Calculated properties

PET-MAD-S 1.6 (machine-learned potential) run on MgCdTe2 (P-4m2) finished: energy relative to the composition-weighted average of CdTe and MgTe in their F-43m forms = -5.549 meV per atom